Relaxed structures from a DFT study of interstitial Na at the threading mixed (a+c) dislocation in GaN (P63mc)

They can include metastable forms and reference structures, such as a clean host or a free molecule. Learned potentials proposed many of the starting structures, and made any amorphous part.

The defect in the dipole's cell (Ga336N336Na, net moment 1 μB), relaxed in r2SCAN:
673
Lattice="19.2073 -19.3712 2.4399 18.9034 19.3712 -3.2153 0 0 10.3674" pbc="T T T"
N 21.732 9.211 -1.757
N 17.02 11.981 -1.789
N 23.37 11.989 -1.764
N 20.218 11.976 -1.706
N 15.737 14.829 -1.595
N 18.861 14.762 -1.555
N 21.996 14.758 -1.582
Ga 28.046 7.446 -1.509
Ga 13.722 10.138 -1.543
Ga 15.312 7.282 -1.371
Ga 26.463 10.159 -1.362
N 20.69 17.542 -1.358
N 17.529 17.582 -1.316
Ga 24.92 7.422 -1.201
Ga 16.928 10.109 -1.229
Ga 23.32 10.154 -1.159
Ga 24.966 12.914 -1.16
Ga 15.434 12.956 -1.195
Ga 26.62 4.717 -1.141
Ga 18.559 7.346 -1.127
Ga 21.765 7.387 -1.079
Ga 20.142 10.127 -1.114
Ga 18.637 12.896 -1.05
Ga 23.501 4.655 -0.955
Ga 21.817 12.905 -1.043
Ga 20.328 4.615 -0.923
Ga 20.456 15.677 -0.858
Ga 28.593 2.091 -0.82
Ga 17.32 15.702 -0.844
Ga 22.27 1.876 -0.669
Ga 25.419 1.941 -0.74
Ga 32.226 1.243 -0.563
Ga 19.118 1.831 -0.648
Ga 19.148 18.463 -0.625
Ga 30.318 -0.517 -0.509
Ga 35.397 1.014 -0.542
Ga 27.239 -0.718 -0.443
N 32.572 4.777 -0.364
N 7.087 4.636 -0.277
Ga 12.849 0.544 -0.131
Ga 34.175 3.783 -0.085
N 10.364 4.574 -0.11
N 8.852 7.37 -0.081
Ga 28.821 -3.244 0.021
Ga 9.895 0.846 0.04
N 10.498 10.133 0.048
Ga 3.602 0.926 0.092
Ga 6.756 0.917 0.061
N 12.124 7.305 0.22
Ga 16.762 -3.798 0.296
Ga 5.456 3.697 0.278
Ga 8.665 3.666 0.338
N 29.555 4.799 0.261
N 13.736 4.398 0.412
Ga 7.203 6.459 0.446
N 27.984 7.469 0.431
N 13.777 10.082 0.43
Ga 11.935 3.575 0.561
Ga 10.429 6.408 0.636
N 15.351 7.253 0.603
N 26.416 10.182 0.582
N 12.2 -4.777 0.724
Ga 31.189 4.085 0.719
N 24.897 7.418 0.745
N 16.945 10.111 0.738
Ga 15.387 -6.59 0.822
N 26.593 4.692 0.8
N 18.576 7.327 0.836
N 20.137 10.132 0.843
N 23.295 10.166 0.791
N 24.917 12.948 0.788
N 15.425 12.953 0.773
N 10.648 -7.444 0.888
N 17.125 4.498 0.921
Ga 29.608 6.604 0.883
N 21.765 7.376 0.875
Ga 12.089 9.185 0.856
N 18.619 12.916 0.91
N 21.784 12.93 0.91
Ga 31.454 -6.36 0.96
N 20.353 4.583 1.036
N 23.511 4.631 0.995
Ga 13.682 6.282 1.024
N 28.642 2.01 1.13
Ga 28.026 9.271 1.065
Ga 13.8 11.915 1.13
N 17.252 15.732 1.113
N 20.4 15.714 1.095
N 7.568 -7.393 1.249
Ga 13.838 -4.06 1.18
N 33.582 -1.632 1.185
N 25.454 1.9 1.216
Ga 15.316 9.129 1.216
Ga 12.278 -6.587 1.334
N 9.243 -4.67 1.278
N 31.781 -4.474 1.274
N 15.993 1.647 1.336
N 19.144 1.785 1.31
N 22.3 1.843 1.287
Ga 26.507 6.533 1.309
N 19.099 18.504 1.328
N 30.305 -0.533 1.41
N 35.402 1.046 1.413
N 32.258 1.309 1.373
Ga 28.196 3.84 1.391
Ga 16.966 6.387 1.411
Ga 18.535 9.192 1.435
Ga 24.892 9.247 1.351
Ga 16.983 11.97 1.428
Ga 10.698 -9.245 1.502
N 6.2 -4.611 1.523
Ga 33.415 -3.536 1.537
N 27.273 -0.779 1.497
Ga 23.374 6.484 1.516
Ga 21.735 9.223 1.475
Ga 20.198 11.97 1.522
Ga 23.369 11.988 1.471
N 11.208 -1.986 1.565
N 21.029 -0.956 1.613
N 24.169 -0.908 1.552
Ga 15.58 3.52 1.567
Ga 20.196 6.45 1.552
Ga 15.586 14.808 1.619
N 8.083 -1.848 1.701
N 14.748 -1.361 1.69
N 17.869 -1.049 1.696
Ga 18.797 3.655 1.729
Ga 21.984 3.705 1.747
Ga 25.122 3.752 1.657
Ga 18.802 14.742 1.667
Ga 21.964 14.746 1.65
Ga 9.178 -6.507 1.79
N 26.042 -3.665 1.828
N 29.051 -3.409 1.813
N 4.937 -1.829 1.799
N 12.827 0.574 1.798
N 34.145 3.858 1.848
Ga 10.841 -3.822 1.855
N 22.927 -3.704 1.865
Ga 35.217 -0.829 1.885
Ga 27.111 1.083 1.933
Ga 17.493 17.547 1.907
Ga 20.657 17.521 1.869
N 19.814 -3.745 1.976
Ga 32.124 -0.622 1.958
N 3.624 0.948 2.046
N 6.779 0.944 2.015
N 9.908 0.887 1.991
Ga 20.774 0.918 2.041
Ga 23.932 0.965 1.99
Ga 30.371 1.469 2.019
N 23.082 -14.724 2.137
N 21.587 -6.491 2.142
N 24.77 -6.469 2.092
Ga 17.646 0.838 2.081
N 19.918 -14.714 2.216
N 24.823 -11.976 2.239
N 23.249 -9.236 2.226
N 28.023 -6.432 2.208
N 16.739 -3.88 2.231
Ga 7.796 -3.706 2.155
Ga 28.946 -1.58 2.23
Ga 14.647 0.583 2.238
Ga 33.869 2.002 2.177
N 5.478 3.719 2.236
N 21.628 -11.983 2.266
N 20.077 -9.254 2.34
N 26.466 -9.217 2.273
N 18.449 -6.542 2.346
Ga 4.686 -3.688 2.297
Ga 22.652 -1.833 2.315
Ga 25.804 -1.776 2.257
N 8.695 3.702 2.3
N 16.791 -14.66 2.413
N 18.472 -11.973 2.437
Ga 19.511 -1.879 2.401
Ga 12.876 -1.395 2.401
Ga 9.722 -0.998 2.395
N 7.219 6.474 2.406
Ga 16.367 -2.034 2.514
Ga 3.395 -0.916 2.54
Ga 6.553 -0.925 2.478
N 11.969 3.604 2.52
N 31.064 3.751 2.53
Ga 19.651 -18.437 2.59
N 16.927 -9.262 2.611
Ga 21.416 -4.628 2.635
Ga 24.535 -4.594 2.569
Ga 27.719 -4.52 2.567
N 10.462 6.429 2.604
Ga 11.569 1.708 2.718
Ga 8.4 1.823 2.738
Ga 5.235 1.854 2.738
Ga 21.492 -15.678 2.753
N 15.333 -11.942 2.759
Ga 23.199 -7.383 2.79
Ga 26.401 -7.342 2.815
N 15.327 -6.562 2.761
Ga 18.348 -4.689 2.829
Ga 2.077 1.854 2.779
N 29.546 6.534 2.82
N 12.11 9.191 2.837
Ga 18.358 -15.661 2.878
Ga 23.221 -12.909 2.853
Ga 21.681 -10.158 2.92
Ga 24.855 -10.133 2.88
Ga 20.061 -7.418 2.921
N 31.388 -6.636 2.877
Ga 7.103 4.609 2.948
Ga 32.674 4.672 2.885
Ga 20.064 -12.916 2.952
Ga 28.06 -10.147 2.998
N 13.783 -9.244 3.01
N 13.717 -3.773 2.997
N 13.739 6.298 3.003
N 27.976 9.238 3.005
Ga 18.541 -10.168 3.112
Ga 29.632 -7.377 3.098
Ga 10.366 4.534 3.104
Ga 8.832 7.354 3.143
N 13.758 12.024 3.086
Ga 16.938 -12.888 3.192
N 12.205 -11.9 3.203
Ga 16.952 -7.447 3.221
Ga 31.628 -4.643 3.206
N 15.326 9.161 3.191
N 12.214 -6.527 3.273
Ga 15.3 -4.725 3.317
N 28.098 3.737 3.331
N 26.452 6.485 3.252
N 24.864 9.228 3.297
Ga 10.43 10.112 3.298
Ga 15.408 -10.15 3.448
N 10.64 -9.21 3.443
N 16.987 6.379 3.377
Ga 12.081 7.295 3.428
N 18.543 9.196 3.396
N 21.727 9.213 3.428
N 16.986 12.001 3.396
N 23.365 11.99 3.42
N 33.307 -3.527 3.515
N 15.534 3.525 3.512
Ga 29.698 4.74 3.507
N 20.185 6.429 3.508
N 23.342 6.451 3.466
N 20.205 11.981 3.479
Ga 13.831 -12.807 3.604
N 25.063 3.692 3.603
Ga 13.759 4.421 3.645
N 18.825 14.764 3.624
N 21.983 14.759 3.601
N 15.603 14.87 3.599
Ga 13.835 -7.45 3.668
N 9.115 -6.463 3.733
N 18.761 3.625 3.688
N 21.938 3.663 3.7
Ga 28.046 7.444 3.675
Ga 13.692 10.137 3.664
N 10.741 -3.735 3.79
N 35.162 -0.809 3.831
Ga 15.305 7.285 3.817
Ga 26.462 10.159 3.822
N 20.684 17.542 3.824
Ga 12.267 -10.113 3.872
N 32.116 -0.624 3.896
N 23.877 0.912 3.946
N 27.062 1.002 3.892
N 17.521 17.588 3.866
Ga 12.351 -4.729 3.972
N 17.601 0.795 4.031
N 20.725 0.869 3.994
N 30.297 1.322 3.956
Ga 26.62 4.713 4.043
Ga 24.92 7.421 3.983
Ga 16.915 10.119 3.951
Ga 23.317 10.155 4.025
Ga 24.963 12.914 4.024
Ga 15.386 12.968 3.986
Ga 10.715 -7.421 4.133
N 7.725 -3.654 4.1
N 33.857 2.075 4.125
Ga 17.079 4.557 4.135
Ga 18.555 7.351 4.056
Ga 21.764 7.388 4.105
Ga 20.137 10.13 4.07
Ga 18.62 12.898 4.137
Ga 21.811 12.905 4.141
N 4.625 -3.645 4.246
N 25.76 -1.829 4.216
N 28.91 -1.702 4.175
N 14.609 0.554 4.17
Ga 23.502 4.652 4.229
N 22.605 -1.884 4.269
N 12.82 -1.319 4.336
Ga 20.328 4.617 4.26
Ga 17.292 15.711 4.333
Ga 20.441 15.678 4.323
N 19.461 -1.935 4.355
Ga 33.522 -1.77 4.39
N 6.492 -0.875 4.433
N 9.661 -0.942 4.354
Ga 25.43 1.928 4.445
Ga 28.598 2.076 4.364
N 19.668 -18.411 4.545
Ga 7.593 -7.39 4.492
Ga 9.271 -4.693 4.524
N 24.502 -4.635 4.524
N 27.652 -4.591 4.528
N 16.365 -2.115 4.463
N 3.341 -0.873 4.493
Ga 19.119 1.831 4.536
Ga 22.273 1.875 4.514
N 21.363 -4.673 4.584
Ga 35.372 0.978 4.629
Ga 32.226 1.221 4.61
Ga 15.972 1.725 4.558
Ga 19.148 18.465 4.56
N 21.506 -15.657 4.705
N 23.165 -7.403 4.744
Ga 27.276 -0.777 4.738
Ga 30.324 -0.547 4.672
N 11.506 1.797 4.675
N 2.028 1.894 4.731
N 5.193 1.898 4.692
N 8.361 1.876 4.694
N 18.356 -15.634 4.825
N 23.225 -12.895 4.806
N 24.851 -10.136 4.837
N 26.372 -7.372 4.777
N 18.267 -4.749 4.771
Ga 6.189 -4.624 4.761
Ga 11.155 -2.071 4.8
Ga 21.009 -0.916 4.842
Ga 24.154 -0.874 4.78
N 32.575 4.774 4.819
N 20.051 -12.903 4.9
N 21.66 -10.16 4.87
N 20.008 -7.441 4.867
N 30.785 -4.638 4.944
Ga 8.05 -1.879 4.929
Ga 14.721 -1.279 4.93
Ga 17.851 -0.987 4.919
N 7.091 4.645 4.91
N 28.063 -10.16 4.967
N 29.562 -7.432 5.049
Ga 29.15 -3.507 4.973
Ga 4.906 -1.849 5.028
N 16.905 -12.869 5.133
N 18.501 -10.171 5.056
Ga 22.912 -3.671 5.098
Ga 26.045 -3.624 5.059
Ga 12.848 0.546 5.053
Ga 34.175 3.772 5.096
N 10.366 4.585 5.075
N 8.862 7.4 5.111
N 16.878 -7.481 5.163
Ga 19.804 -3.706 5.212
Ga 9.894 0.848 5.225
Ga 6.755 0.919 5.245
Ga 18.132 -17.493 5.307
Ga 24.741 -6.442 5.315
N 15.178 -4.819 5.252
Ga 3.598 0.926 5.276
N 10.514 10.222 5.268
Ga 23.115 -14.751 5.368
N 15.349 -10.171 5.388
Ga 21.581 -6.466 5.374
Ga 27.937 -6.403 5.416
N 29.556 4.797 5.445
N 12.126 7.338 5.404
Ga 19.965 -14.752 5.453
N 13.761 -12.855 5.543
Ga 21.655 -11.994 5.501
Ga 24.829 -11.985 5.466
Ga 23.251 -9.224 5.457
Ga 26.442 -9.21 5.494
Ga 16.762 -3.797 5.48
Ga 5.458 3.701 5.463
Ga 8.666 3.672 5.523
Ga 20.101 -9.245 5.578
N 13.757 -7.488 5.607
Ga 18.469 -6.514 5.588
N 13.733 4.414 5.597
Ga 7.211 6.474 5.633
N 27.984 7.468 5.614
N 13.728 10.214 5.631
Ga 16.862 -14.712 5.654
Ga 18.521 -11.992 5.677
Ga 31.179 -6.562 5.687
Ga 11.936 3.584 5.747
N 12.202 -10.146 5.811
Ga 10.433 6.425 5.821
N 15.334 7.294 5.787
N 26.416 10.181 5.765
Ga 16.973 -9.274 5.854
N 12.198 -4.777 5.909
Ga 31.192 4.085 5.899
N 24.897 7.417 5.928
N 16.938 10.128 5.915
Ga 15.397 -11.981 6.001
Ga 15.385 -6.591 6.006
N 26.594 4.69 5.984
N 18.572 7.334 6.018
N 20.134 10.133 6.026
N 23.294 10.165 5.974
N 24.917 12.947 5.972
N 15.426 13.001 5.951
N 10.647 -7.444 6.072
N 17.12 4.511 6.104
Ga 29.609 6.603 6.066
N 21.764 7.376 6.058
Ga 12.084 9.226 6.05
N 18.616 12.92 6.096
N 21.784 12.929 6.094
N 20.352 4.586 6.219
N 23.512 4.628 6.179
Ga 13.679 6.3 6.21
Ga 28.026 9.27 6.248
Ga 13.841 -9.276 6.255
N 33.577 -1.598 6.349
N 28.648 2.008 6.316
Ga 13.719 12.113 6.277
N 20.421 15.717 6.274
N 17.313 15.752 6.28
Ga 12.274 -11.94 6.446
N 7.566 -7.392 6.433
Ga 13.836 -4.061 6.364
N 25.462 1.891 6.401
Ga 15.294 9.186 6.397
Ga 12.276 -6.588 6.519
N 9.24 -4.67 6.462
N 15.994 1.651 6.519
N 19.144 1.788 6.494
N 22.302 1.843 6.47
Ga 26.507 6.532 6.492
Ga 24.892 9.246 6.535
N 19.117 18.512 6.512
N 30.322 -0.539 6.597
N 35.401 1.063 6.585
N 32.257 1.327 6.551
Ga 28.197 3.839 6.573
Ga 16.957 6.405 6.593
Ga 18.528 9.198 6.618
Ga 16.974 11.978 6.613
Ga 10.697 -9.245 6.686
N 6.195 -4.611 6.707
N 11.208 -1.985 6.749
N 24.178 -0.908 6.734
N 27.294 -0.809 6.683
Ga 20.193 6.452 6.735
Ga 23.374 6.483 6.699
Ga 21.734 9.222 6.659
Ga 20.197 11.97 6.705
Ga 23.369 11.987 6.655
Ga 31.008 -4.248 6.832
N 21.033 -0.955 6.797
Ga 15.583 3.525 6.752
Ga 25.125 3.747 6.838
Ga 21.977 14.744 6.834
Ga 15.683 14.815 6.829
N 8.081 -1.848 6.885
N 14.75 -1.359 6.874
N 17.871 -1.048 6.879
Ga 18.796 3.659 6.912
Ga 21.984 3.705 6.93
Ga 18.833 14.745 6.855
Ga 9.176 -6.507 6.974
Ga 10.84 -3.822 7.039
N 22.947 -3.701 7.05
N 26.103 -3.65 7.019
N 29.219 -3.474 6.968
Ga 33.459 -3.408 6.951
N 4.935 -1.829 6.982
N 12.827 0.576 6.982
N 34.146 3.864 7.031
Ga 35.229 -0.801 7.06
Ga 32.136 -0.583 7.148
Ga 27.122 1.07 7.105
Ga 20.668 17.522 7.053
Ga 17.516 17.558 7.091
N 19.822 -3.744 7.16
N 3.624 0.949 7.23
N 6.779 0.945 7.199
N 9.908 0.889 7.175
Ga 20.775 0.919 7.224
Ga 23.934 0.965 7.173
Ga 30.376 1.489 7.205
N 18.079 -17.451 7.258
N 23.082 -14.723 7.322
N 21.589 -6.49 7.326
N 24.772 -6.463 7.274
Ga 7.794 -3.706 7.339
Ga 17.647 0.839 7.265
N 19.913 -14.72 7.401
N 24.826 -11.971 7.424
N 23.252 -9.232 7.41
N 28 -6.392 7.38
N 16.742 -3.879 7.414
Ga 25.805 -1.77 7.445
Ga 28.957 -1.6 7.358
Ga 14.647 0.585 7.421
Ga 33.871 2.012 7.363
N 5.482 3.725 7.42
N 21.628 -11.984 7.451
N 20.079 -9.253 7.524
N 26.471 -9.201 7.457
N 18.451 -6.541 7.53
Ga 4.679 -3.688 7.479
Ga 22.657 -1.831 7.498
N 8.697 3.706 7.484
N 16.788 -14.665 7.596
N 18.472 -11.975 7.621
Ga 19.513 -1.879 7.584
Ga 12.876 -1.394 7.584
Ga 9.721 -0.997 7.579
N 7.235 6.494 7.591
N 31.252 -6.185 7.675
Ga 24.563 -4.589 7.739
Ga 27.754 -4.5 7.744
Ga 16.369 -2.034 7.698
Ga 3.394 -0.916 7.723
Ga 6.551 -0.924 7.662
N 11.97 3.606 7.705
N 31.063 3.752 7.712
Ga 19.643 -18.443 7.773
N 16.928 -9.263 7.795
Ga 21.428 -4.626 7.817
N 10.47 6.439 7.786
Ga 21.491 -15.679 7.937
N 15.335 -11.943 7.942
N 15.328 -6.562 7.944
Ga 11.569 1.709 7.901
Ga 8.4 1.826 7.922
Ga 5.237 1.857 7.921
Ga 23.224 -12.906 8.037
Ga 23.203 -7.377 7.975
Ga 26.407 -7.327 8.005
Ga 18.353 -4.688 8.012
Ga 2.078 1.855 7.962
N 29.547 6.536 8.003
N 12.135 9.204 8.02
Ga 18.352 -15.672 8.059
Ga 20.063 -12.919 8.135
Ga 21.683 -10.157 8.104
Ga 24.861 -10.126 8.064
Ga 20.063 -7.417 8.105
Ga 7.109 4.62 8.131
Ga 32.674 4.674 8.069
Ga 28.074 -10.102 8.197
N 13.784 -9.245 8.194
Ga 29.683 -7.21 8.244
N 13.719 -3.773 8.18
N 13.742 6.301 8.187
N 27.977 9.239 8.188
Ga 18.542 -10.169 8.296
Ga 10.367 4.54 8.287
Ga 8.852 7.386 8.323
N 13.813 12.034 8.259
Ga 16.938 -12.892 8.375
N 12.207 -11.901 8.386
Ga 16.953 -7.447 8.405
N 26.452 6.487 8.435
N 15.348 9.155 8.363
N 12.214 -6.528 8.457
Ga 15.303 -4.725 8.499
N 28.098 3.744 8.512
N 24.866 9.229 8.48
Ga 10.502 10.215 8.451
Ga 15.409 -10.151 8.631
N 10.641 -9.211 8.627
N 16.992 6.376 8.557
N 23.343 6.451 8.649
Ga 12.084 7.304 8.613
N 18.553 9.189 8.579
N 15.535 3.526 8.695
Ga 29.699 4.744 8.69
N 20.188 6.427 8.691
Ga 13.833 -12.809 8.787
N 33.508 -3.38 8.818
N 25.06 3.697 8.784
Ga 13.759 4.421 8.827
Ga 13.836 -7.451 8.851
N 9.116 -6.464 8.917
N 18.762 3.625 8.871
N 21.938 3.662 8.883
N 10.743 -3.736 8.973
N 35.219 -0.745 9.008
Ga 12.268 -10.114 9.055
N 32.124 -0.601 9.086
N 23.874 0.913 9.129
N 27.051 1.025 9.063
N 30.296 1.34 9.14
Ga 12.353 -4.73 9.155
N 17.6 0.795 9.214
N 20.724 0.868 9.177
Ga 10.716 -7.422 9.317
N 7.728 -3.655 9.282
N 28.884 -1.648 9.318
N 33.863 2.085 9.313
Ga 17.081 4.556 9.318
N 4.633 -3.645 9.428
N 25.755 -1.822 9.403
N 14.609 0.554 9.354
Na 31.507 -4.181 9.462
N 19.46 -1.936 9.538
N 22.602 -1.885 9.451
N 12.821 -1.32 9.519
N 9.663 -0.944 9.537
N 16.365 -2.115 9.647
Ga 33.601 -1.646 9.613
N 6.496 -0.876 9.616
N 19.667 -18.41 9.728
Ga 7.594 -7.391 9.675
Ga 9.274 -4.694 9.707
N 24.498 -4.642 9.693
N 27.689 -4.567 9.696
N 3.349 -0.872 9.676
Ga 15.972 1.725 9.742
N 21.363 -4.675 9.765
N 21.508 -15.655 9.889
N 23.182 -7.399 9.929
Ga 6.194 -4.625 9.944
N 11.506 1.794 9.857
N 2.034 1.897 9.914
N 5.194 1.896 9.874
N 8.362 1.872 9.877
N 18.358 -15.63 10.006
N 23.232 -12.89 9.99
N 24.868 -10.124 10.021
N 26.427 -7.344 9.97
N 18.267 -4.75 9.954
Ga 11.156 -2.072 9.984
Ga 21.006 -0.916 10.026
Ga 24.143 -0.869 9.969
N 20.055 -12.9 10.083
N 21.667 -10.157 10.053
N 20.014 -7.44 10.051
Ga 8.052 -1.881 10.113
Ga 14.721 -1.28 10.112
Ga 17.85 -0.987 10.103
N 18.504 -10.17 10.239
N 28.11 -10.1 10.158
N 29.784 -7.222 10.248
Ga 26.004 -3.624 10.249
Ga 4.911 -1.85 10.212
N 16.907 -12.867 10.316
N 16.881 -7.481 10.346
Ga 22.907 -3.673 10.282
N 15.179 -4.819 10.435
Ga 19.803 -3.708 10.395
Ga 18.134 -17.486 10.488
Ga 24.764 -6.442 10.503
Ga 19.967 -14.749 10.636
Ga 23.118 -14.747 10.551
Ga 24.837 -11.976 10.65
N 15.35 -10.17 10.572
Ga 23.259 -9.222 10.64
Ga 21.589 -6.467 10.558
Ga 28.028 -6.387 10.615
N 13.761 -12.854 10.726
Ga 21.659 -11.992 10.684
Ga 26.463 -9.192 10.68
Ga 16.864 -14.709 10.837
Ga 20.105 -9.245 10.761
N 13.758 -7.488 10.79
Ga 18.472 -6.514 10.771
Ga 18.523 -11.991 10.86
N 12.203 -10.144 10.994
Ga 16.975 -9.274 11.037
Ga 15.398 -11.98 11.184
Ga 13.842 -9.276 11.438
Ga 12.275 -11.939 11.63
N 18.096 -17.431 12.44
